DFT results

compound & symmetry & case & theory & electron effective mass m* [mₑ] \\
\hline
CdMg7S6Se2 & P3m1 & under biaxial strain of +1% in the (0001) plane & r2SCAN & 0.30 \\